Computed values

rhombohedral TiSSe in R3m, no. 160 was studied in PBE+D3(BJ), where its length of lattice vector a equals 3.376 Å, its c equals 17.95 Å, its D_calc equals 4.470 g/cc, its avg. NN distance rNN equals 2.470 Å and its average layer spacing d_avg equals 5.983 Å.
rhombohedral InGa3PSb3 in R3m, no. 160 was studied in GGA-PBE, where its length of lattice vector a equals 8.678 Å, its c equals 10.68 Å, its D_calc equals 5.149 g/cc, its avg. NN distance rNN equals 2.572 Å and its mean bond length at the Sb site for 4-fold coordination equals 2.716 Å.
Within PBE+D3(BJ), Janus SnSSe in P3m1, no. 156 is found to have a length of lattice vector a of 3.754 Å, a c of 5.907 Å, a D_calc of 5.291 g/cc, an avg. NN distance rNN of 2.643 Å and an average layer spacing d_avg of 5.907 Å.
Within r²SCAN, O substituting for N (site 3 of 3) in Zr6CN5 in P2/m (1 in 10) is found to have a length of lattice vector a of 5.656 Å, a unit-cell edge length b of 3.262 Å, a c of 7.968 Å, a mean dopant–neighbour distance over the 6 closest atoms of 2.364 Å and a change in average atomic volume of 0.032 %.